Computed values

Calculations on WAlO4 (C2/m) (+4.5% shear strain between [100] and [010]) with PET-MAD-S 1.6+D3(BJ) (machine-learned potential) yield an energy relative to the unstrained cell of 9.543 meV/atom and a shear stress of 6.960 GPa.

Calculations on lithium aluminum iodide (LiAlI₄) (I4̄) ((100) plane strained biaxially by -1.5%) with DFT (PBEsol) yield an energy relative to the unstrained cell of 0.731 meV/atom and a mean in-plane stress, positive in tension of -0.206 GPa.

With DFT-LDA, we obtain for MgAl2SnO6 (R3) (+1% biaxial strain in the (0001) plane) an energy relative to the unstrained cell of 2.790 meV/atom and a mean in-plane stress, positive in tension of 4.641 GPa.

With PET-OMat-S (machine-learned potential), we obtain for sodium gallium oxide (NaGaO₂) (R3̄m) ((0001) plane strained biaxially by +1%) an energy relative to the unstrained cell of 2.071 meV/atom and a mean in-plane stress, positive in tension of 3.064 GPa.

Calculations on aluminum niobium oxide (AlNbO₄) (I4̄m2) ((001) plane strained biaxially by +1%) with r2SCAN meta-GGA yield an energy relative to the unstrained cell of 2.326 meV/atom and a mean in-plane stress, positive in tension of 3.443 GPa.

With PET-OMAD-S (machine-learned potential), we obtain for Al₄P₂AsSb (R3m) ((0001) plane strained biaxially by -1.5%) an energy relative to the unstrained cell of 4.640 meV/atom and a mean in-plane stress, positive in tension of -2.169 GPa.

With r2SCAN meta-GGA, we obtain for scheelite-type CaMoO4 (I41/a) (+1% biaxial strain in the (110) plane, other dimensions held) an energy relative to the unstrained cell of 1.512 meV/atom and a mean in-plane stress, positive in tension of 1.821 GPa.

Calculations on SrBeSbH (P3m1) (+3% uniaxial strain along [0001], other dimensions held) with DFT-LDA yield an energy relative to the unstrained cell of 4.071 meV/atom and a uniaxial stress, positive in tension of 2.405 GPa.

With r2SCAN meta-GGA, we obtain for Ga3Al2Bi3Sb2 (C2) (+0.8% biaxial strain in the (001) plane) an energy relative to the unstrained cell of 0.986 meV/atom and a mean in-plane stress, positive in tension of 0.660 GPa.

Calculations on scandium aluminum nitride (ScAlN₂) (P4̄m2) ((110) plane strained biaxially by +2%) with r2SCAN meta-GGA yield an energy relative to the unstrained cell of 4.704 meV/atom and a mean in-plane stress, positive in tension of 2.989 GPa.

Calculations on tantalum oxide (Ta₂O₅) (Cmmm) (shear strain of +1.8% between the [100] and [010] directions) with DFT (PBEsol) yield an energy relative to the unstrained cell of 0.155 meV/atom and a shear stress of 0.208 GPa.

With r2SCAN meta-GGA, we obtain for Mg₄Se₃Te (Cm) (+0.5% uniaxial deformation along [010]) an energy relative to the unstrained cell of 0.098 meV/atom and a uniaxial stress, positive in tension of 0.224 GPa.

Calculations on CdGaSbS (R3m) (-2.4% biaxial strain in the (11-20) plane) with DFT-LDA yield an energy relative to the unstrained cell of 11.38 meV/atom and a mean in-plane stress, positive in tension of -2.841 GPa.

With HISS+SOC, we obtain for barium lithium gold arsenide (Ba₂LiAuAs₂) (P6̄m2) ((101̄0) plane strained biaxially by -1%) an energy relative to the unstrained cell of 1.794 meV/atom and a mean in-plane stress, positive in tension of -1.095 GPa.

With r2SCAN meta-GGA, we obtain for titanium manganese rhodium germanide (TiMnRhGe) (F4̄3m) ((001) plane strained biaxially by -0.8%) an energy relative to the unstrained cell of 2.179 meV/atom and a mean in-plane stress, positive in tension of -3.355 GPa.

With MACE-MPA-0 (machine-learned potential), we obtain for A15 Fe (Pm-3n) (+2.4% biaxial strain in the (001) plane) an energy relative to the unstrained cell of 13.22 meV/atom and a mean in-plane stress, positive in tension of 7.435 GPa.

Calculations on CsKIn₂Pb₂ intermetallic (P4mm) (shear strain of +3.38% between the [100] and [001] directions) with MACE-MPA-0 (machine-learned potential) yield an energy relative to the unstrained cell of 0.876 meV/atom and a shear stress of 0.211 GPa.

Calculations on rock salt GaN (uniaxial strain ∥ [001]: +2%, transverse dimensions constant) with DFT-LDA yield an energy relative to the unstrained cell of 4.086 meV/atom and a uniaxial stress, positive in tension of 6.881 GPa.

With DFT (PBEsol), we obtain for Na2TlNbO4 (I-42m) (-3% biaxial strain in the (001) plane, other dimensions held) an energy relative to the unstrained cell of 12.76 meV/atom and a mean in-plane stress, positive in tension of -4.549 GPa.

With rVV10, we obtain for Zr₃S₂Se₄ (R3) (+2% uniaxial deformation along [0001]) an energy relative to the unstrained cell of 1.162 meV/atom and a uniaxial stress, positive in tension of 0.707 GPa.

With r²SCAN+D3(BJ), we obtain for hafnium titanium oxide (Hf₃TiO₈) (C2/m) ((001) plane strained biaxially by -1.6%) an energy relative to the unstrained cell of 6.141 meV/atom and a mean in-plane stress, positive in tension of -5.144 GPa.

Calculations on In2GaAlP4 (Pm) (-3% uniaxial strain along [010]) with r2SCAN meta-GGA yield an energy relative to the unstrained cell of 7.551 meV/atom and a uniaxial stress, positive in tension of -3.548 GPa.

Calculations on ThNBr (P4/nmm) (-1.5% biaxial strain in (001), no Poisson relaxation) with PET-OMat-S (machine-learned potential) (remark: doubtful: it relaxed to a cell whose proportions differ from the given one's by over 8%) yield an energy relative to the unstrained cell of 6.083 meV/atom and a mean in-plane stress, positive in tension of -2.740 GPa.

Calculations on Ca₂Pt₅AuAl₄ intermetallic (Cmmm) (+0.75% uniaxial deformation along [001]) with HSE12 yield an energy relative to the unstrained cell of 0.738 meV/atom and a uniaxial stress, positive in tension of 1.768 GPa.

Calculations on wurtzite CdS (+1% uniaxial deformation along [0001]) with Stillinger-Weber (force field) yield an energy relative to the unstrained cell of 0.852 meV/atom and a uniaxial stress, positive in tension of 1.101 GPa.

With DFT-LDA, we obtain for gallium telluride (Ga₂Te₅) (I4/m) (+0.75% uniaxial deformation along [100]) an energy relative to the unstrained cell of 0.252 meV/atom and a uniaxial stress, positive in tension of 0.358 GPa.

Calculations on tin silicide (Sn₃Si₇) (I4̄m2) (-1.5% uniaxial deformation along [110]) with r2SCAN meta-GGA yield an energy relative to the unstrained cell of 1.591 meV/atom and a uniaxial stress, positive in tension of -1.397 GPa.

With DFT (PBEsol), we obtain for aluminum nitride (AlN) (shear strain of +1.5% between the [11̄00] and [112̄0] directions) an energy relative to the unstrained cell of 0.891 meV/atom and a shear stress of 1.820 GPa.

Calculations on delafossite AgAlO2 (R-3m) (+3% shear strain between [0001] and [11-20]) with SG4 yield an energy relative to the unstrained cell of 0.534 meV/atom and a shear stress of 0.515 GPa.

Calculations on magnesium indium gallium oxide (MgInGaO₄) (R3m) ((0001) plane strained biaxially by -1%) with r2SCAN meta-GGA yield an energy relative to the unstrained cell of 2.192 meV/atom and a mean in-plane stress, positive in tension of -3.076 GPa.

Calculations on In₇P₂As₃Sb₂ (R3m) (-0.75% uniaxial deformation along [11̄00]) with PET-OMat-S (machine-learned potential) yield an energy relative to the unstrained cell of 0.344 meV/atom and a uniaxial stress, positive in tension of -0.460 GPa.

Calculations on stannite-type Cu₂HgSnS₄ (-1% uniaxial deformation along [110]) with vdW-DF yield an energy relative to the unstrained cell of 0.431 meV/atom and a uniaxial stress, positive in tension of -0.581 GPa.